Simulation summary

rVV10 run on α-oxygen (space group No. 12), at a pressure of 1.5 GPa finished: highest spin magnetic moment among all atomic sites = 0.644 Bohr magnetons
r2SCAN50 run on Au1 Cr1 S2 (space group No. 166), +2% (101̄0) biaxial strain finished: highest spin magnetic moment among all atomic sites = 3.046 Bohr magnetons, energy relative to the unstrained structure = 11.81 meV atom⁻¹, mean in-plane stress (negative in compression) = 4.766 GPa